We ran SevenNet-0 (machine-learned potential) on Al3Ga2P2As3 (space group Cm) and found that its Hill shear modulus is 33.91 GPa, its VRH Young's modulus is 88.39 GPa, its isotropic Poisson ratio (VRH) is 0.303, its Vickers hardness (empirical model) is 5.121 GPa, its longitudinal acoustic velocity (polycrystalline average) is 5.655 km/s and its transverse sound velocity vt of the polycrystalline aggregate is 3.005 km/s. When rhombohedral IrCu₆ (space group R-3m, No. 166) is calculated with SevenNet-l3i5 (machine-learned potential), the Hill shear modulus is 50.26 GPa, the VRH Young's modulus is 137.3 GPa, the second-order elastic constant C11 is 277.5 GPa, the second-order elastic constant C12 is 157.7 GPa, the second-order elastic constant C13 is 105.5 GPa and the second-order elastic constant C33 is 251.1 GPa. We ran MACE-MPA-0 (machine-learned potential) on MgMn2GeO6 (space group R3) (remark: not the ground state) and found that its Hill shear modulus is 73.03 GPa, its VRH Young's modulus is 190.3 GPa, its second-order elastic constant C11 is 288.8 GPa, its second-order elastic constant C12 is 125.8 GPa, its second-order elastic constant C13 is 95.61 GPa and its second-order elastic constant C33 is 248.0 GPa. When tetragonal Ca₅Tl₄Sn (space group P4/mmm, No. 123) is calculated with MACE-MPA-0 (machine-learned potential), the Hill shear modulus is 18.05 GPa, the VRH Young's modulus is 45.00 GPa, the second-order elastic constant C11 is 46.01 GPa, the second-order elastic constant C12 is 21.81 GPa, the second-order elastic constant C13 is 20.82 GPa and the second-order elastic constant C33 is 47.72 GPa. When antifluorite dilithium telluride (space group Fm-3m, No. 225) is calculated with r2SCAN, the Hill shear modulus is 19.59 GPa, the VRH Young's modulus is 47.21 GPa, the second-order elastic constant C11 is 48.54 GPa, the second-order elastic constant C12 is 15.70 GPa and the second-order elastic constant C44 is 22.05 GPa. We ran SevenNet-l3i5 (machine-learned potential) on NaLi2Ba3SbBi2 (space group Ima2) and found that its Hill shear modulus is 9.53 GPa, its VRH Young's modulus is 25.58 GPa, its maximum phonon frequency at Γ (simulation cell) is 235.4 cm⁻¹, its ΔE vs. Amm2 order is 2.305 meV per atom, its isotropic Poisson ratio (VRH) is 0.343 and its longitudinal acoustic velocity (polycrystalline average) is 2.757 km/s. When tetragonal CuSbN₂ (space group I-42d, No. 122) is calculated with PBEsol+D3, the Hill shear modulus is 35.21 GPa, the VRH Young's modulus is 97.32 GPa, the second-order elastic constant C11 is 156.7 GPa, the second-order elastic constant C12 is 123.3 GPa, the second-order elastic constant C13 is 124.4 GPa and the second-order elastic constant C33 is 187.4 GPa. When tetragonal Sc₂Rh₄ZnAl (space group P4/mmm, No. 123) is calculated with MACE-MPA-0 (machine-learned potential), the Hill shear modulus is 74.48 GPa, the VRH Young's modulus is 194.1 GPa, the second-order elastic constant C11 is 271.1 GPa, the second-order elastic constant C12 is 96.85 GPa, the second-order elastic constant C13 is 126.2 GPa and the second-order elastic constant C33 is 239.5 GPa. When tetragonal Rb₃CrO₈ (space group I-42m, No. 121) is calculated with SevenNet-0+D3(BJ) (machine-learned potential), the Hill shear modulus is 9.89 GPa, the VRH Young's modulus is 26.62 GPa, the second-order elastic constant C11 is 49.25 GPa, the second-order elastic constant C12 is 32.31 GPa, the second-order elastic constant C13 is 14.44 GPa and the second-order elastic constant C33 is 42.81 GPa. We ran r2SCAN on Mn3Ge (space group Pm-3m) (remark: doubtful) and found that its Hill shear modulus is 79.31 GPa, its VRH Young's modulus is 197.3 GPa, its second-order elastic constant C11 is 197.9 GPa, its second-order elastic constant C12 is 93.82 GPa, its second-order elastic constant C44 is 105.2 GPa and its isotropic Poisson ratio (VRH) is 0.244. We ran MACE-MPA-0 (machine-learned potential) on orthorhombic WCo₅PtAl (space group Amm2, No. 38) and found that its Hill shear modulus is 94.53 GPa, its VRH Young's modulus is 249.4 GPa, its isotropic Poisson ratio (VRH) is 0.319, its longitudinal acoustic velocity (polycrystalline average) is 5.466 km/s, its transverse sound velocity vt of the polycrystalline aggregate is 2.818 km/s and its elastic Debye temperature θD is 407.9 K. We ran PET-OMat-S (machine-learned potential) on orthorhombic TaMoCo₃Ni₃ (space group Amm2, No. 38) and found that its Hill shear modulus is 105.6 GPa, its VRH Young's modulus is 274.5 GPa, its isotropic Poisson ratio (VRH) is 0.300, its longitudinal acoustic velocity (polycrystalline average) is 5.787 km/s, its transverse sound velocity vt of the polycrystalline aggregate is 3.096 km/s and its elastic Debye temperature θD is 451.4 K. When monoclinic BaAg₂IrF₈ (space group P2/m, No. 10) is calculated with SevenNet-0 (machine-learned potential), the Hill shear modulus is 6.12 GPa, the VRH Young's modulus is 17.22 GPa, the isotropic Poisson ratio (VRH) is 0.407, the longitudinal acoustic velocity (polycrystalline average) is 2.625 km/s, the transverse sound velocity vt of the polycrystalline aggregate is 1.038 km/s and the elastic Debye temperature θD is 136.2 K. When hexagonal-diamond Ge (space group P63/mmc) is calculated with Tersoff (force field), the Hill shear modulus is 58.08 GPa, the VRH Young's modulus is 138.8 GPa, the second-order elastic constant C11 is 156.7 GPa, the second-order elastic constant C12 is 39.42 GPa, the second-order elastic constant C13 is 31.26 GPa and the second-order elastic constant C33 is 164.9 GPa. Experiment gives Ge (Fd-3m) a shear modulus of 54.5 GPa (isotropic aggregate from single-crystal elastic constants). Experiment gives Ge (cubic, Fd-3m) a Young's modulus of 130.3 GPa (298 K). We ran optB88-vdW on hexagonal ordered Si₀.₅Ge₀.₅ (space group P-6m2, No. 187) and found that its Hill shear modulus is 54.55 GPa, its VRH Young's modulus is 130.2 GPa, its second-order elastic constant C11 is 153.2 GPa, its second-order elastic constant C12 is 37.08 GPa and its second-order elastic constant C13 is 20.45 GPa. When monoclinic MnNiCu₅ (space group Cm, No. 8) is calculated with PET-OMat-S (machine-learned potential) (remark: not the ground state), the Hill shear modulus is 52.56 GPa, the VRH Young's modulus is 137.9 GPa, the isotropic Poisson ratio (VRH) is 0.312, the longitudinal acoustic velocity (polycrystalline average) is 4.730 km/s, the transverse sound velocity vt of the polycrystalline aggregate is 2.472 km/s and the elastic Debye temperature θD is 360.6 K.